Simulation summary

| Formula | Case | Functional | Remark | Radial distance R of the 3 nearest C atoms from Ru [Å] | 4th shortest Ru–C interatomic distance [Å] |
|---|---|---|---|---|---|
| 4H-SiC | substitutional ruthenium on the silicon site, 4H, hexagonal Si site, charge state +1, 1 unpaired electron | GGA-PBEsol | rough, as its electronic state depends on the k-points | 1.95 | 1.97 |